Simulation summary

* InAl4S7 [Pmn21]: r²SCAN distance to the next valence band of its spin 0.00 eV
* TlAg2HgF8 [F222]: HSE06 calculated least direct gap 1.60 eV, calculated band gap with spin-orbit coupling 1.48 eV